| crystal | symmetry | system | method | remark | result | observed |
|---|---|---|---|---|---|---|
| orthorhombic NaBF4 | - | +1.2% [001] uniaxial strain | GGA-PBEsol | - | static relative permittivity 4.5 | - |
| In3AlP3Sb | Pm, #6 | - | mBJ | - | theoretical energy gap 0.53 eV | - |
| Pb3Zn2STe4 | R3m, #160 | at a pressure of 3 GPa | PET-MAD-S 1.6 (machine-learned potential) | - | volume per atom 27.0 A^3/atom | - |
| Ba4SSe3 | R-3m, #166 | - | GGA-PBEsol | - | B_0 42 GPa | - |
| Mg3Hg5S7Se | P3m1, #156 | - | PET-OMat-S (machine-learned potential) | without LO-TO splitting | ω_max(Γ) 359 cm-1 | - |
| RbSeO2F | P2_1/m, #11 | - | GGA-PBEsol | doubtful | average electron effective mass 1.07 mₑ | - |
| Ti2VIr2CoAl2 | I-4, #82 | - | GGA-PBEsol | - | E_f -0.65 eV per atom | - |
| SnH7N3O3 | P2_1/c, #14 | - | HSE06+D3 | - | theoretical energy gap 5.32 eV | - |
| Cr2Ga2SeS5 | Cm, #8 | in the ferromagnetic phase | r²SCAN+rVV10 | - | net spin moment 0.60 Bohr magnetons per atom | - |
| AlSBr | C2/m, #12 | - | rev-vdW-DF2 | - | E_f -1.29 eV per atom | - |
| Nb3VO8F4 | Pmm2 | on the lattice of TaNb3O8F4 | HSE06 | - | theoretical direct band gap 2.969 eV | - |
| B2 MnPd | - | -1% (111) biaxial strain | r²SCAN | not the ground state | density of states within about 0.2 eV of the Fermi energy 0.505 states/eV per atom; spin polarisation near the Fermi level -46.21 %; largest single-site spin moment (m_max) 4.132 μ_B; E_strained − E_unstrained 2.499 meV per atom; mean in-plane stress (negative in compression) -2.782 GPa | unstrained MnPd (P4/mmm): ordered moment 4.4 μB (for Mn, neutron diffraction) |